Computed values

r2SCAN+rVV10 with HSE06 band edges predicts that cubic InP (100) on an orthorhombic Sb2S3 (100) substrate has a valence band step from Sb2S3 to InP of 0.498 eV and a conduction band step from Sb2S3 to InP of 0.0950 eV.
r2SCAN+rVV10 with HSE06 band edges gives cubic GaN (110) on a cubic MgSe2 (100) substrate, lattice match 3 a valence band step from MgSe2 to GaN of -1.14 eV and a conduction band step from MgSe2 to GaN of -0.804 eV.
r2SCAN+rVV10 with HSE06 band edges predicts that cubic LaN (100) on a hexagonal Si3N4 (10-10) substrate has a valence band step from Si3N4 to LaN of 1.05 eV and a conduction band step from Si3N4 to LaN of -4.09 eV.
r2SCAN+rVV10 with HSE06 band edges gives R-3m GeSb2Te4(0001) on P63/mmc MoSe2(0001) a valence band step from MoSe2 to GeSb2Te4 of 0.598 eV and a conduction band step from MoSe2 to GeSb2Te4 of -0.576 eV.
r2SCAN+rVV10 with HSE06 band edges gives Cmcm La3TaO7(110) on R-3m SnSb2Te4(0001) a valence band step from SnSb2Te4 to La3TaO7 of -1.42 eV and a conduction band step from SnSb2Te4 to La3TaO7 of 3.29 eV.
r2SCAN+rVV10 with HSE06 band edges gives cubic NaI (100) on an orthorhombic Ca3VN3 (100) substrate a valence band step from Ca3VN3 to NaI of -2.38 eV and a conduction band step from Ca3VN3 to NaI of 0.181 eV.
r2SCAN+rVV10 with HSE06 band edges gives orthorhombic Ag3PS4 (100) on a cubic AlAs (110) substrate a valence band step from AlAs to Ag3PS4 of -1.01 eV and a conduction band step from AlAs to Ag3PS4 of -0.697 eV.
r2SCAN+rVV10 with HSE06 band edges predicts that P-4m2 InGaAs2(100) [zincblende (110)] on P-4m2 InGaP2(100) [zincblende (110)] has a valence band step from InGaP2 to InGaAs2 of 0.556 eV and a conduction band step from InGaP2 to InGaAs2 of -0.665 eV.